First-principles data

the sixth transition state in the aqueous cleavage of the B-N bond of B(NH2)2-NHB(NH2)2 (a cluster model of boron nitride) by acid hydrolysis with H3O⁺ (3 further explicit waters, etchant at 1 mol/L, associative path; at this point: B-N breaks) was studied in ωB97M-V/SMD//B3LYP-D4, where its B-N WBO (bond to leaving group) equals 0.17, its intrinsic atomic orbital (IAO) charge on the B center equals 0.85 e and its IAO-derived partial atomic charge on the N being displaced equals -0.81 e.
Within PBEsol on rescaled r2SCAN geometries, N trapped at a vacancy of W in W2C [P-31m] (N next to 5 W and 2 C, including the vacancy's formation, N taken from N2 gas, removed W referred to the pure element) (remark: not checked against measurements) is found to have a heat of solution without zero-point correction of 1.56 eV and an E_sol incl. r2SCAN ZPE of 1.59 eV.
Within PBE0-D3(BJ)/SMD//B3LYP-D4, aqueous-phase rupture of the Si–N linkage in Si(CH3)2(NH2)-NHSiH3, a cluster mimicking SiCN, by OH⁻ in the presence of N(CH3)4⁺ (with 3 extra water molecules treated explicitly, 1 mol L⁻¹ preassembled etchant, via an associative pathway) (remark: this method missed its lab check; ωB97M-V's Si-N barriers are far below those from measured etch rates) is found to have a largest free energy barrier at 25 °C measured from the reactants or any preceding minimum of 78.2 kJ mol⁻¹ and a log10 of the Eyring rate constant per bond (s⁻¹) at 25 °C and 1 M preassociated etchant of -0.9.
an O vacancy near the interface between amorphous Al2O3 and monolayer WSe2, Al2O3 on top (d = 3.2 Å from interface 1 into a-Al2O3, local coordination 4 × Al) was studied in TASK (remark: one site in one model; shallow levels aren't counted; includes a wider rearrangement of the stack; the defect moves or rebonds away from this site; a lower structure may be missing), where its stable net charge for a Fermi energy anywhere between the band edges of the WSe2 monolayer equals 2 e.
Within harmonic transition-state theory on r2SCAN+rVV10//rev-vdW-DF2, ligand detachment from adsorbed Ir(cyclo[C(CH2)CHCHCHCH])(cod) to form Ir(cod)* and cyclo[C(CH2)CHCHCHCH]* on Ir(211) (cod: 1,5-cyclooctadiene) (remark: the same calculation in rev-vdW-DF2 missed its lab check on barriers; an adsorbate's ring lies on the surface, and has nearly left its metal) is found to have a lg(k_fwd/s⁻¹) at 200 °C of 9.0, a lg(k_fwd/s⁻¹) at 300 °C of 9.8 and a lg(k_fwd/s⁻¹) at 400 °C of 10.3.
Within HSE06 ΔSCF on r2SCAN+rVV10 geometries, a surface Zn atom (bonded to 3 O, and to Cl of the adsorbate; level with the adsorbate-free surface's top heavy atom) beside reacted SiMe3Cl (split into C3H9Si (on O) and Cl (on Zn)) on unfunctionalized (10-10) face of ZnO in the wurtzite structure (areal coverage of 0.75 per square nanometer) (remark: its lab check passed, but had no case like this; its calibration, in a metal, may not carry over; other products may be lower) is found to have a Zn 2p3/2 core ionization energy (relative to the vacuum level of the surface with no adsorbate, calibrated using one experimental peak) of 1026.46 eV.
Within DD-PBE0 on HSE06 geometries, a complex of a La substitutional on Zr and a La substitutional on Zr in hafnium zirconate [No. 7] (polar orthorhombic phase, Hf and Zr in alternate (001) planes, charge -1, spin 1/2, about C1 symmetry, nucleus: O with 2 Hf at 2.08 to 2.13 Å and 2 La at 2.30 to 2.39 Å, 4.59 Å from the atom with the most spin) (remark: this charge is never the stable one) is found to have an isotropic ¹⁷O hyperfine constant A_iso of -4.53 MHz, an anisotropic part b of the ¹⁷O hyperfine interaction (A∥ = a_iso + 2b) of -3.35 MHz, a ¹⁷O quadrupolar coupling constant CQ of -1.96 MHz and a net unpaired spin inside the atomic Voronoi polyhedron of 0.019 electrons.
A complex of a H interstitial and a C substitutional on As in cubic boron monoarsenide [No. 216] (charge -1, C3v symmetry, local vibrational mode: the 7th highest of 7 found about its light atoms, 2-fold degenerate, in a phonon gap) was studied in r2SCAN (remark: its lab check passed, but had no case like this; further local modes may be missing), where its wave number within the harmonic approximation equals 405 cm⁻¹ and its harmonic wavenumber ν̃ with the defect's carbon-12 atom replaced by carbon-13 equals 399 cm⁻¹.
Within r2SCAN, Y at the coincidence interface of Cu(111) with bcc Ta(110) (substituting for Cu 3.1 Å from the interface plane, one solute atom per 0.78 nm², matched at 14:10 surface cells, rotated by 10.2°, Ta strained by 3.1% and -2.7%) (remark: not checked against measurements; an idealized interface, with no sites tried inside the Ta) is found to have a segregation energy relative to a substitutional site in bulk Cu (negative = favorable segregation) of -0.52 eV.
Within RPBE//r2SCAN+rVV10, initially clean Ag(111) after adsorption of 20.8 H atoms per nm² (A = 0.86 nm² per surface cell) (remark: a rebuilt layer, which a real surface needn't reach; r2SCAN+rVV10 missed its lab check on level shifts) is found to have a work function of 4.45 eV and a work function change upon surface modification of 0.19 eV.
Within HSE06, an In atom (bonded to 4 O at 2.04 to 2.11 Å; 1.4 Å from the defect's centre; at the interface) at an O vacancy with added 2 H (charge +2; 1.1 Å into the amorphous SiO2 from the interface) in a stack of atomistic model 2 of the all-amorphous SiO2-on-InGaZnO4 stack (remark: one small model of the interface) is found to have an IAO atomic charge of indium in the electronic ground state of 1.24 e.
Within optB86b-vdW, an AP-stacked CdI2-type ZnBr2-on-ZrSe2 bilayer in the AbC AcB registry (registry given bottom first, anions in caps, strained to a shared lattice constant a) (remark: not checked against measurements; sensitive to the choice of valence shells) is found to have a van der Waals gap (distance between facing atomic planes) of 3.140 Å.
Within HSE06, a complex of a Zn substitutional on Ga and a Fe substitutional on Ga in gallium mononitride (charge 0, spin 2, about C1 symmetry, nucleus: Fe with 4 N at 1.87 to 1.95 Å, part of the defect and with the most spin) (remark: transition-metal guests' couplings missed their lab check; the orbital term is left out, and may be large) is found to have an isotropic hyperfine constant a of iron-57 of -15.1 MHz and an iron-57 axial hyperfine constant (A∥ − A_iso)/2 of 1.63 MHz.
Within rev-vdW-DF2, SiH3OC(CH3)(CHC(CH3)(O))(a) → SiH2OC(CH3)(CHC(CH3)(O))(a) + H(a) over NiSi(010) (Ni/Si-terminated, axes b < a < c) (remark: not checked against measurements; a lower, chelated state may have been missed) is found to have a reaction energy relative to isolated adsorbed species, without coadsorbate interactions of -0.67 eV.
Within r2SCAN+rVV10, the band of the C-C stretch of CH bonded to two C and Ru (the lower in wavenumber of 2 such; one mode per cell) at the reacting site after the step O-H* + RuCp2 → O-Ru(C5H5)* + CpH on hydroxylated monoclinic HfO2(-111) with terminal and bridging OH densities of 2.3 and 2.3 nm⁻² respectively (A_cell = 1.3 nm²) (remark: such values missed their lab check in r2SCAN+rVV10; the product may have lower forms) is found to have a wave number (harmonic) of 1122 cm⁻¹ and a harmonic wavenumber after deuteration (H → D) of 1064 cm⁻¹.
Within r2SCAN+rVV10, the removal of one surface atom as PdF2(g) on initially clean Pd(111) after adsorption of 11.4 F atoms per nm² (A = 0.79 nm² per surface cell) (remark: not checked against measurements; a rebuilt layer, which a real surface needn't reach; an upper bound; its electronic state is in doubt; r2SCAN+rVV10's magnetism here may be an artefact) is found to have a removal energy of the most easily removed site found, with surface species providing any ligands of 3.68 eV.
Within HSE06 ΔSCF on r2SCAN geometries, a random atom in non-crystalline In-Ga oxide of metal composition In:Ga = 2:1 (pristine) (remark: not checked against measurements; a learned potential made the glass) is found to have an average O 1s binding energy shift of 64 sites with respect to the O average in the defect-free film of 0.03 eV, a lowest O 1s core-level shift among 64 sites, relative to the mean O 1s binding energy of the defect-free film of -0.71 eV, an O 1s core-level binding energy shift relative to the O average in the defect-free film (maximum over 64 sites) of 1.05 eV, an intersite spread in the chemical shift of the O 1s photoelectron binding energy (1σ, 64 sites) of 0.42 eV, an O 1s XPS binding energy shift from the oxygen average of the defect-free film, mean of the 10 sites coordinated to 2 In and 1 Ga of -0.19 eV and an O 1s XPS binding energy shift from the oxygen average of the defect-free film, mean of the 10 sites coordinated to 2 In and 2 Ga of 0.51 eV.
Within PBE0-D3(BJ)/SMD//B3LYP-D4, NH2O⁻-mediated Ge–Si bond scission in the SiGe model cluster Ge(SiH3)2(OH)-SiH3 in water (associative pathway, 3 additional explicit waters, etchant concentration 1 mol/L) (remark: this method missed its lab check; the change with temperature is unreliable; ωB97M-V's barriers for Ge and SiGe are far above those from measured etch rates) is found to have a log10 of the per-bond transition state theory rate in s⁻¹ at 80 °C in 1 M etchant of -2.4.
Within r2SCAN ΔSCF on r2SCAN+rVV10 geometries, an F atom (in F2N; bonded to N; accepting an H bond from O; one of 2 alike) of reacted NF3 (split into F2N (on Ge) and F (on Si)) on (100) surface of Si0.5Ge0.5 with each dimer capped by OH at silicon and H at germanium, the groups alternating sides along the row (areal coverage of 0.82 per square nanometer) (remark: not checked against measurements; one random arrangement of the alloy; other products may be lower) is found to have an initial-state term of ΔEB(F 1s) relative to F attached to N in NF3 gas of -1.62 eV.
a rearranged form of bare monoclinic ZrO2(001), after replacing 11.2 O per nm² by 2 F each (1.07 nm² cell) was studied in r2SCAN+rVV10 (remark: a rebuilt layer, which a real surface needn't reach), where its energy of the highest occupied electronic state in the slab's upper half, with the vacuum level at zero equals -8.03 eV and its LUMO level of the upper half of the slab relative to vacuum equals -3.49 eV.
Within HSE06, Fe on Ga's site next to S on O's site in beta-Ga2O3 [C2/m] (charge +2, spin 5/2, on the O site with 3 Ga at a mean 1.91 Å and the Ga site with 6 O at a mean 2.00 Å, about C1 symmetry, nucleus: O with 3 Ga at 1.88 to 2.13 Å and 1 Fe at 2.02 Å, 2.02 Å from the atom with the most spin) is found to have a ¹⁷O principal hyperfine coupling constant (smallest in magnitude) of -7.69 MHz, a ¹⁷O A-tensor eigenvalue of intermediate magnitude of -7.96 MHz, an oxygen-17 hyperfine interaction tensor eigenvalue farthest from zero of -17.0 MHz and a core-polarization contribution to the ¹⁷O isotropic hyperfine coupling constant of 2.60 MHz.
Within r2SCAN+rVV10//rev-vdW-DF2, the reaction Al(hfac)I2* → AlI2* + hfac* on Al/Cu-terminated θ-CuAl2(101) (hfac: hexafluoroacetylacetonate) (remark: the same calculation in rev-vdW-DF2 missed its lab check; DFT didn't follow the whole path) is found to have a transition-state energy relative to the adsorbed reactant of 0.69 eV and a transition-state energy referenced to the vapor-phase reactant of -1.37 eV.
Within r2SCAN, an N vacancy with added 2 F near the interface of Si2N2O on Si(001) (0.2 Å into the Si from interface 1) (remark: one site in one model; the same calculation in HSE06 missed its lab check) is found to have an energy of the +2/+1 charge transition level above the valence-band maximum of silicon of 0.04 eV.
Within PBEsol ΔSCF on r2SCAN+rVV10 geometries, a C atom (in C6O5W; bonded to O and W; C-O 1.18 Å, C-W 1.99 Å; one of 3 alike) of reacted W(CO)6 (split into C6O5W (on Si and Ti) and O (on Si and Ti)) on clean C54-TiSi2(001) slab (areal coverage of 0.64 per square nanometer) (remark: its lab check passed, but had no case like this; the thin slab distorts; the surface is metastable, as it has a lower form; other products may be lower) is found to have a C 1s core-level binding energy relative to EF (calibrated against one experimental peak) of 286.03 eV.